Computed values

Task: estimate the r2SCAN+U result for Ta8CuK7O24 (space group No. 99).
Answer: bulk modulus 184 GPa

Q: What does r2SCAN+D4 give for the (110) surface of AlTe3 (space group Ibam) (remark: perhaps lowered by a distortion)?
A: The surface energy is 0.1 J/m2.

Task: estimate the r²SCAN result for Ta2SrSb2O9 (space group No. 155).
Answer: net magnetic moment 0.0 μB/atom

Task: estimate the r²SCAN result for Mg2CaAsP (space group No. 11).
Answer: density 2.89 g/cm³, energy above competing phases 3 meV/atom and cohesive energy 3.50 eV/atom

Q: What does PBEsol give for the point defect Va_Ni (q = 0) in SnInPt2NiHf3Sb (space group No. 44) (Ni-rich regime)?
A: The formation energy is 2.8 eV.

Q: What does r2SCAN+rVV10 give for WAg4S5 (space group No. 82)?
A: The net magnetic moment is 0.0 μB/atom.

Task: estimate the r²SCAN result for Ga2CuCa3P3S (space group No. 160).
Answer: density 3.60 g/cm³, energy above competing phases 12 meV/atom and cohesive energy 4.08 eV/atom

Q: What does r²SCAN give for ReB2-type manganese diboride?
A: The shear modulus is 239 GPa and the Young's modulus is 549 GPa.